Simulation summary

compound  space group  case  functional  result  measured
Zr₅SiBi₃  P6₃/mcm  -  r2SCAN meta-GGA  mean surface energy of the equilibrium shape 1.05 J/m²; share of the equilibrium shape on its main form of face 53 %; flatness of the equilibrium shape 1; elongation of the equilibrium shape 1.11; sphericity of the equilibrium shape 0.93; formation energy of a 5 nm particle -0.420 eV per atom  -
V-Os-Ir-Zn compound VOsIrZn  F4̄3m  temperature: 1600  PET-MAD  difference between the largest and the smallest expansion along the cell's axes, from 300 K to 1600 K, in dynamics under a universal potential 0.0 10⁻⁶/K  -
Tl₂S (thallium sulfide)  P6₃/mmc  -  HSE06 hybrid DFT  theoretical band gap 0.15 eV  Tl2S (R-3): band gap = 1.0 eV (approximate)
LuYO₂(O₂)  Cm  -  r2SCAN meta-GGA  theoretical least direct gap 4.37 eV  -
LuTiO₃ (lutetium titanium oxide)  Cc  -  HSE06 hybrid DFT  theoretical band gap 1.21 eV  -
YFe3  R-3m  (10-11) surface  r2SCAN meta-GGA  surface energy 1.72 J/m2  -
Li₂HfN₂ (lithium hafnium nitride)  P6₃/mmc  -  r2SCAN meta-GGA  net moment 0.00 μB/atom  -
GeS  R3̄m  -  r²SCAN+D4  energy of formation -0.26 eV/atom  GeS (orthorhombic, Pnma): formation enthalpy = -69 kJ/mol
RhAl2  Fm-3m  -  r2SCAN meta-GGA  net moment 0.00 μB/atom  -
CsGaSb₂ (cesium gallium antimonide)  P4₂/mnm  -  the study of doping limits (r²SCAN+rVV10, against HSE06's band edges)  p-type doping limit above the valence-band top -0.29 eV  -
Cu₂GaAlSe₄ (copper gallium aluminum selenide)  I4̄  -  r2SCAN meta-GGA  volume 21.7 Å³/atom  -
Ag7GeS6  P213  -  r2SCAN meta-GGA  volume 20.4 Å³/atom  -